DFT-HSE06 predicts that Mo2 N3 V1 (R32, No. 155) has a bulk elastic modulus of 394 GPa. r²SCAN+D3(BJ) gives MoTaS2Se2 (P-6m2) a bulk elastic modulus of 54 GPa. DFT-PBEsol gives Al5 Cu2 Ga1 La2 (Amm2, No. 38) a bulk elastic modulus of 89 GPa. DFT-PBEsol gives Cu1 Na5 Sb2 (R-3m, No. 166) a bulk elastic modulus of 24 GPa. DFT-PBEsol predicts that SrRhGe2Si (I4mm) has a bulk elastic modulus of 95 GPa. MACE-MPA-0 (machine-learned potential) predicts that O4 S1 Te1 (Ima2, No. 46) has a bulk elastic modulus of 34 GPa. DFT-PBEsol predicts that Ir1 Mg4 Pt1 Si2 (P-6m2, No. 187) has a bulk elastic modulus of 112 GPa. PET-OMat-S (machine-learned potential) predicts that As1 Ca2 N3 (Cmc2<sub>1</sub>, No. 36) has a bulk elastic modulus of 99 GPa. DFT-PBEsol predicts that Al1 As3 Ga1 In1 (Cc, No. 9) has a bulk elastic modulus of 65 GPa. DFT-PBEsol predicts that Fe1 Ir1 Rh3 (Cm, No. 8) (remark: not the ground state) has a bulk elastic modulus of 274 GPa. DFT-PBEsol gives YMgRh2Ge2 (P-3m1) a bulk elastic modulus of 117 GPa. DFT (LDA) gives NbCu (P4/mmm) a bulk elastic modulus of 194 GPa. PET-OMat-S (machine-learned potential) predicts that Ba1 Ge16 Sr7 (Pm, No. 6) has a bulk elastic modulus of 31 GPa. PET-OMat-S (machine-learned potential) gives YAlSn (P-6m2) a bulk elastic modulus of 66 GPa. MACE-MPA-0 (machine-learned potential) gives Au2 Cd3 Ir1 (P4/mmm, No. 123) (remark: doubtful: it relaxed to a cell whose proportions differ from the given one's by over 8%) a bulk elastic modulus of 105 GPa. DFT-PBEsol predicts that Cu2ZnSiO4 (C2/m) has a bulk elastic modulus of 162 GPa. PET-OMAD-S (machine-learned potential) predicts that Ag1 Ba1 Ca1 Cd1 (Amm2, No. 38) has a bulk elastic modulus of 23 GPa. DFT-r2SCAN predicts that In1 Sr1 Zn3 (I4mm, No. 107) has a bulk elastic modulus of 52 GPa. DFT-r2SCAN gives Be1 Cd6 S7 (R3m, No. 160) a bulk elastic modulus of 62 GPa. DFT-PBEsol gives N2 O1 Zr6 (P-31m, No. 162) a bulk elastic modulus of 164 GPa. DFT-HSE06 predicts that La2PtSe (R-3m) has a bulk elastic modulus of 67 GPa. rVV10 gives Pb2MnO2Cl2 (I4/mmm) a bulk elastic modulus of 54 GPa. DFT-PBEsol gives Ga1 N4 Sc1 Y2 (Pmmm, No. 47) a bulk elastic modulus of 179 GPa. DFT-PBEsol gives As4 In7 P1 Sb2 (R3m, No. 160) a bulk elastic modulus of 52 GPa.